DFT results

* B₆OsTb₂ (Pbam): r2SCAN meta-GGA interband contribution to ε2 at 3 eV 14, interband contribution to ε2 at 5 eV 10
* PdCu6Au (P-6m2): r2SCAN meta-GGA interband contribution to ε2 at 0.5 eV 51, interband contribution to ε2 at 0.75 eV 66, interband contribution to ε2 at 1 eV 21, interband contribution to ε2 at 1.25 eV 14, interband contribution to ε2 at 1.5 eV 13, interband contribution to ε2 at 2 eV 13